DFT results

1. tetragonal Co$_{4}$ZnAl$_{5}$ intermetallic [P4/mmm]: r2SCAN volume 12.1 Å³ per atom
2. Ta(PO4)2 [Pnma]: r²SCAN shifted to the HSE06 gap refractive index at 589 nm (along a) 1.49, refractive index at 589 nm (along b) 0.60, refractive index at 589 nm (along c) 1.71
3. monoclinic (ClO$_{2}$)BF$_{4}$ [Cc]: r²SCAN+rVV10 bulk modulus 19 GPa
4. monoclinic La$_{4}$SnSbSe$_{2}$ [P2/m], recoil-free γ-ray resonance absorption by tin-119: r²SCAN+rVV10 isomer shift against CaSnO3 or SnO2 (Sn) 1.99 mm/s, quadrupole splitting (Sn) -0.07 mm/s, field gradient Vzz (Sn) 0.78 ×10²¹ V/m², field gradient's asymmetry (Sn) 0.43
5. orthorhombic CaMgAu$_{6}$ intermetallic [Pmm2]: r2SCAN unscreened plasma energy of free electrons 6.28 eV, least unscreened plasma energy over polarisations 5.79 eV, plasmonic quality −ε1/ε2 at 633 nm 1.7, sunlight absorbed by an opaque piece 24 %, daylight through a 10 nm film 40 %, width of hyperbolic range 0.00 eV
6. monoclinic SrMo$_{3}$O$_{6}$(PO$_{4}$)$_{2}$ [P2$_{1}$/m]: r²SCAN+U electron density of states mass 15 m_e, effective density of conduction states at 300 K 1.4e+21 per cm³, distance to the next conduction band of its spin 0.00 eV, distance to the conduction bottom of the other spin 0.04 eV, hole mass 6.2 m_e, hole density of states mass 6.3 m_e
7. orthorhombic YCoIr intermetallic [Imma]: r2SCAN energy of formation -0.57 eV per atom
8. orthorhombic Ag$_{2}$ZnGa$_{2}$ intermetallic [Cmc2$_{1}$]: r2SCAN colour CIELAB (L*) 88, colour CIELAB (a*) 1, colour CIELAB (b*) -1, colour CIELAB (C*) 2
9. hexagonal K$_{2}$Mn$_{3}$V$_{2}$O$_{8}$(CO$_{3}$) [P6$_{3}$/m]: r²SCAN+U net moment 0.00 μB per atom
10. rhombohedral barium gadolinium oxide Ba$_{3}$Gd$_{4}$O$_{9}$ [R32]: r2SCAN hole mass (in the ab plane) 8.0 m_e, hole mass (along c) 3.9 m_e
11. orthorhombic TiGeO$_{4}$ [Cmmm]: r2SCAN electron density of states mass 0.69 m_e, effective density of conduction states at 300 K 1.4e+19 per cm³, distance to the next conduction band 1.40 eV, hole mass 1.7 m_e, hole density of states mass 1.7 m_e, effective density of valence states at 300 K 5.7e+19 per cm³
12. tetragonal Ca$_{4}$Pt$_{3}$Au intermetallic [P4/mmm]: r2SCAN unscreened plasma energy of free electrons 4.79 eV, least unscreened plasma energy over polarisations 4.72 eV, lowest plasmon 10.30 eV, plasmonic quality −ε1/ε2 at 633 nm 0.90, sunlight absorbed by an opaque piece 35 %, daylight through a 10 nm film 33 %
13. trigonal barium palladium tin oxide Ba$_{3}$PdSn$_{2}$O$_{9}$ [P-3m1]: r2SCAN energy above hull 57 meV/atom, cohesive energy 4.96 eV/atom, density 7.24 g/cm³, formation energy with spin-orbit coupling -2.138 eV/atom
14. orthorhombic Mg$_{3}$Zn$_{2}$Ga$_{3}$ intermetallic [Cmcm]: r2SCAN volume 18.1 Å³ per atom
15. CaAgSb [P63mc]: r²SCAN+rVV10 gap slope with pressure -28.1 meV/GPa, computed gap slope with log volume 1.58 eV, computed least direct gap slope with log volume 0.15 eV, hydrostatic bulk modulus 56.2 GPa
16. Ca2Ag4Al5 [Fmmm]: r2SCAN resistivity times mean free path along worst axis 33.9 ×10⁻¹⁶ Ω m²